DFT results

When Ga on Ge's site next to S on Ge's site in diamond-cubic Ge (space group Fd-3m) (net spin 1 μB at charge 0 and 0 μB at charge -1) is calculated with HISS (remark: it has rearranged away from the named sites; such values missed their lab check), the reorganization energy in charge state 0, from the optimized geometry of charge state -1 is 0.62 eV and the reorganization energy in charge state -1, from the optimized geometry of charge state 0 is 0.31 eV.

We ran r2SCAN on HSE06 geometries on Be on Al's site next to Sc on Al's site in wurtzite AlN (space group P63mc) (charge 0, spin 1/2, about C1 symmetry, nucleus: Sc with 4 N at 2.04 to 2.08 Å, part of the defect, 3.78 Å from the atom with the most spin) (remark: not checked against measurements) and found that its eQV_zz/h at the ⁴⁵Sc nucleus is -10.9 MHz.

We ran PBEsol on Co diffusion along the Σ13 (320)[001] symmetric tilt grain boundary in fcc Cu (remark: the same calculation in r2SCAN missed its lab check) and found that its segregation energy relative to the most stable site in bulk Cu (negative = favourable) is 0.08 eV.

We ran TASK on interstitial O atom in the vicinity of the a-HfO₂/a-InGaZnO₄ interface (0.8 Å into the amorphous InGaZnO4 from interface 2, bonded to 1 Hf + 1 In + 1 O at charge +1, bonded to 1 Ga + 2 Hf at charge -2) (remark: one site in one model; one charge is only metastable; the glass itself may hold the carrier; includes a wider rearrangement of the stack; the defect moves or rebonds away from this site; its depth differs with its charge; the same calculation in HSE06 missed its lab check) and found that its defect level (0/-1) above EV of a-InGaZnO₄ is 2.58 eV.

We ran HSE06 on r2SCAN geometries on an H on metal at interstitial H (charge -1) in indium gallium oxide (amorphous, 1 In per 2 Ga) (remark: such values missed their lab check, which had only other elements; a learned potential made the glass; some sites include a lasting rearrangement of the glass; most sites probably have a lower form) and found that its average absolute quadrupolar coupling constant C_Q of H-2, 6 sites bonded to 2 In is 0.062 MHz, its mean magnitude of the nuclear quadrupole coupling constant C_Q of ²H over the 3 sites bonded to 2 In and 1 Ga is 0.044 MHz and its mean magnitude of the nuclear quadrupole coupling constant C_Q of ²H over the 10 sites bonded to 1 In and 1 Ga is 0.061 MHz.

When the reaction CH2CC* → CHCC* + H* on Al-terminated D023-ZrAl3(110) is calculated with rev-vdW-DF2, the breaking C-H bond distance at the TS is 1.65 Å, the imaginary frequency of the transition state (magnitude, rigid slab) is 1315 cm^-1, the transition-state net Bader charge of the adsorbate is -3.02 e and the zero-point vibrational energy correction to the forward reaction barrier is -0.18 eV.

We ran r2SCAN ΔSCF on r2SCAN+rVV10 geometries on an O atom (in C13H17O4Zr; bonded to C and Zr; accepting 2 H bonds from O) of the adsorbed product of the step O-Zr(MeCp)2(OMe)* + O3 → O-Zr(MeCp)(OMe)(MeCpO3)* (earlier: Zr(MeCp)2Me(OMe) binds at O-H and loses Me as CH4) on α-cristobalite SiO₂(101) surface with 4.9 single silanol groups per nm² (coverage = 0.61/nm2) (remark: not checked against measurements; the product may have lower forms) and found that its core-level O 1s binding-energy shift (relative to O bonded to C and Zr in gaseous Zr(MeCp)2Me(OMe)) is 1.39 eV, its initial-state part of the O 1s shift (relative to O bonded to C and Zr in gaseous Zr(MeCp)2Me(OMe)) is 2.03 eV and its final-state (screening) part of the O 1s shift (relative to O bonded to C and Zr in gaseous Zr(MeCp)2Me(OMe)) is -0.64 eV.

When the aqueous cleavage of the Si-Si bond of Si(SiH3)F2-SiH3 (a cluster model of silicon) by F⁻ (6 further explicit waters, etchant at 1 mol/L, associative path) is calculated with LC-ωPBE-D3(BJ)/SMD//B3LYP-D4 (remark: this method missed its lab check; the change with temperature is unreliable), the per-bond log10 TST rate (rate in s⁻¹) for 1 M etchant at T = 80 °C is 1.2.

When an O atom (bonded to 4 Zn; 2.00 Å from the defect) at an O vacancy (charge +2; the missing O was bonded to 1 In and 2 Zn; nearest metals Zn at 2.0 Å, Zn at 2.1 Å, In at 2.2 Å, Zn at 3.4 Å and Zn at 3.6 Å) in indium zinc oxide (amorphous, 1 In per 1 Zn) is calculated with r2SCAN (remark: not checked against measurements; a learned potential made the glass; without the cell's charged background, about 0.2 eV higher per unit of positive charge; with the core hole its sign may differ), the O 1s binding energy shift without final-state effects, relative to the O average in the defect-free film is 0.45 eV and the O 1s BE shift (initial state only, same atom, defective minus pristine) is 0.46 eV.

When a Ga atom (bonded to 4 O; 3.84 Å from the defect) at an O vacancy (charge 0; the missing O was bonded to 3 Ga; nearest metals Ga at 1.5 Å, Ga at 1.5 Å, Ga at 3.4 Å, Ga at 3.7 Å and Ga at 3.7 Å) in indium gallium oxide (amorphous, 1 In per 5 Ga) is calculated with LAK on r2SCAN geometries (remark: such values missed their lab check; a learned potential made the glass; includes a lasting rearrangement of the glass), the gallium-71 quadrupolar coupling C_Q is 21.3 MHz.

We ran optB88-vdW//rev-vdW-DF2 on the reaction Ni(tmeda)Cl2* → NiCl2* + tmeda* on Ni(111) (tmeda: tetramethylethylenediamine) (remark: the same calculation in rev-vdW-DF2 missed its lab check; the barrier may be far too high, as the path may not begin at the reactant's lowest pose; it probably has a faster way to split; only an estimate, as no saddle converged) and found that its activation barrier relative to the adsorbed reactant is 0.35 eV and its transition-state level on the energy profile, with the gas-phase reactant as zero is -2.00 eV.

When an O atom (bonded to 1 In, 1 Ga and 1 Zn; 2.54 Å from the defect) at an O vacancy with one H 2.0 Å away (charge -1; as H on metal; the missing O was bonded to 3 In and 1 Ga; the metals nearest to the vacant site are Ga at 1.8 Å, In at 1.8 Å, In at 2.2 Å, In at 2.4 Å and Ga at 3.8 Å) in a-In–Ga–Zn–O with cation ratio In:Ga:Zn = 3:2:1 is calculated with r2SCAN (remark: not checked against measurements; a learned potential made the glass; it may ionize in a larger cell; metals trap two of the electrons, and in HSE06 such forms are almost never as stable as charge +1; without the cell's charged background, about 0.2 eV higher per unit of positive charge; with the core hole its sign may differ), the O 1s binding energy shift without final-state effects, relative to the O average in the defect-free film is -0.23 eV and the O 1s BE shift (initial state only, same atom, defective minus pristine) is -0.28 eV.

When Si on C's site next to Ti on Si's site in 4H-SiC (space group P63mc) (4H polytype, charge +3, Cs symmetry, local vibrational mode: the 3rd highest of 6, mostly of atoms other than the defect's Si, in a phonon gap) is calculated with PBEsol at r2SCAN's lattice (remark: its lab check passed, but had no case like this; the ground state's spin is unsure), the harmonic frequency ω is 673 cm^-1.

When the etch step Br2(g) → Br (held as an anion, near the surface but with no covalent bond to it) + Br (on a further Si and its neighbour Si), with the surface's Si-Si parted (the first reaction of Br2 near the Si-Si chain bond of (*Si)(*SiH)2SiBr) on Si(110) with a monolayer of H (one on each outermost Si atom) (1.25 nm² surface cell) is calculated with r2SCAN+rVV10 (remark: so low a frequency is only rough), the lower bound for the imaginary wavenumber at the transition state is 48 cm^-1.

When Mg diffusion along the Σ11 (113)[1-10] symmetric tilt grain boundary in fcc Al is calculated with PBEsol (remark: the same calculation in r2SCAN missed its lab check), the diffusion barrier of the Mg_AlV_Al pair along [11̄0] is 0.49 eV and the diffusion barrier of the Mg_AlV_Al pair along [332̄] is 0.89 eV.

When the Mn-on-Al substitutional defect at a CsCl-type RuAl Σ5 (210)[001] symmetric tilt CSL boundary (GB solute coverage = 0.84 atoms nm⁻²) is calculated with PBEsol (remark: not checked against measurements), the minimum E_seg with respect to an equivalent bulk RuAl site (negative if bound) is 0.00 eV.